r2SCAN+rVV10 run on C12H10N2O5Pb (Cc) finished: nearest neighbours (H–O) = 0.99 Å, nearest neighbours (H–C) = 1.08 Å, nearest neighbours (C–O) = 1.26 Å, nearest neighbours (N–C) = 1.33 Å, nearest neighbours (C–C) = 1.39 Å, nearest neighbours (Pb–O) = 2.48 Å
r2SCAN run on Co2Ni5Pd (Pbam) finished: nearest neighbours (Co–Ni) = 2.43 Å, nearest neighbours (Ni–Ni) = 2.45 Å, nearest neighbours (Ni–Pd) = 2.53 Å
r2SCAN run on Pr4Ni7In8 (Cmmm) finished: nearest neighbours (Ni–Ni) = 2.39 Å, nearest neighbours (Ni–In) = 2.48 Å, nearest neighbours (Pr–Ni) = 2.84 Å
r2SCAN run on PdCuSn4 (I4/mcm) finished: nearest neighbours (Pd–Sn) = 2.85 Å, nearest neighbours (Cu–Sn) = 2.90 Å
r2SCAN run on Hf2CoB2 (Cmmm) finished: nearest neighbours (B–B) = 1.81 Å, nearest neighbours (Co–B) = 2.47 Å, nearest neighbours (Hf–B) = 2.48 Å
r2SCAN run on Dy3CuGeSe7 (P63) finished: nearest neighbours (Cu–Se) = 2.34 Å, nearest neighbours (Ge–Se) = 2.34 Å, nearest neighbours (Dy–Se) = 2.84 Å
r2SCAN+rVV10 run on C4H3BF2LiNO4 (Pnma) finished: nearest neighbours (C–H) = 1.09 Å, nearest neighbours (C–N) = 1.15 Å, nearest neighbours (C–O) = 1.22 Å, nearest neighbours (B–F) = 1.37 Å, nearest neighbours (Li–O) = 1.98 Å
r2SCAN run on CuZn2 (Pnma) finished: nearest neighbours (Cu–Zn) = 2.59 Å
r2SCAN run on CePd6Bi (P4/mmm) finished: nearest neighbours (Ce–Pd) = 2.88 Å, nearest neighbours (Pd–Pd) = 2.88 Å, nearest neighbours (Pd–Bi) = 2.92 Å
r2SCAN run on RbBi(SO4)2 (R-3) finished: nearest neighbours (S–O) = 1.45 Å, nearest neighbours (Bi–O) = 2.36 Å, nearest neighbours (Rb–O) = 3.04 Å
r2SCAN+U run on CuMgO2 (Cmmm) finished: nearest neighbours (Cu–O) = 1.86 Å, nearest neighbours (Mg–O) = 2.01 Å
r2SCAN run on NiCu6Zn5 (Immm) finished: nearest neighbours (Cu–Zn) = 2.52 Å, nearest neighbours (Ni–Zn) = 2.54 Å
r2SCAN run on Rb2PbCuF6 (I4/m) finished: nearest neighbours (Cu–F) = 1.92 Å, nearest neighbours (Pb–F) = 2.39 Å, nearest neighbours (Rb–F) = 2.93 Å
r2SCAN run on Sr2N2I (C2/c) finished: nearest neighbours (N–N) = 1.32 Å, nearest neighbours (Sr–N) = 2.40 Å, nearest neighbours (Sr–I) = 3.41 Å
r2SCAN run on LaRhAuGa2 (P4/nmm) finished: nearest neighbours (Rh–Ga) = 2.45 Å, nearest neighbours (Au–Ga) = 2.65 Å, nearest neighbours (La–Ga) = 3.33 Å
r2SCAN run on KTaMoO6 (P3) finished: nearest neighbours (Mo–O) = 1.82 Å, nearest neighbours (Ta–O) = 1.88 Å, nearest neighbours (K–O) = 2.74 Å
r2SCAN run on Hf2CoP (P21/m) finished: nearest neighbours (Co–P) = 2.29 Å, nearest neighbours (Hf–Co) = 2.62 Å
r2SCAN run on Y2Sc3Ni2 (C2/m) finished: nearest neighbours (Sc–Ni) = 2.51 Å, nearest neighbours (Y–Ni) = 2.79 Å
r2SCAN+rVV10 run on Tl2CdSnCl6 (R-3) finished: nearest neighbours (Cd–Cl) = 2.61 Å, nearest neighbours (Sn–Cl) = 2.79 Å, nearest neighbours (Tl–Cl) = 3.18 Å
r2SCAN+U run on MgCr4O8 (R-3m) finished: nearest neighbours (Cr–O) = 1.90 Å, nearest neighbours (Mg–O) = 1.94 Å
r2SCAN+rVV10 run on La5Bi3Br (P63/mcm) finished: nearest neighbours (La–Br) = 3.17 Å, nearest neighbours (La–Bi) = 3.34 Å, nearest neighbours (La–La) = 3.40 Å
r2SCAN run on Ca3Pd2Au (Cmmm) finished: nearest neighbours (Ca–Pd) = 3.02 Å, nearest neighbours (Ca–Au) = 3.07 Å
r2SCAN+U run on Li2NiTiO4 (P2/m) finished: nearest neighbours (Ti–O) = 1.94 Å, nearest neighbours (Li–O) = 2.05 Å, nearest neighbours (Ni–O) = 2.06 Å
r2SCAN+rVV10 run on La6YS8 (Fm-3m) finished: nearest neighbours (Y–S) = 2.78 Å, nearest neighbours (La–S) = 2.92 Å